Computed values

We ran DFT-PBEsol on rutile TiO$_{2}$–SnO$_{2}$ with (110) superlattice ordering (2 cation layers alternating with 2, no applied stress, P$\bar{1}$ space group) (remark: not checked against measurements) and found that its lowest zone-center optical phonon (48-atom cell, no LO-TO splitting) is 60 cm-1 and its highest zone-center optical phonon (48-atom cell, no LO-TO splitting) is 784 cm-1.

We ran DFT-PBEsol on the perovskite modification of GdScO$_{3}$ ((001) layer biaxially strained by +1%, P21/m space group) (remark: not checked against measurements) and found that its lowest zone-center optical phonon (20-atom cell, no LO-TO splitting) is 80 cm-1 and its highest zone-center optical phonon (20-atom cell, no LO-TO splitting) is 652 cm-1.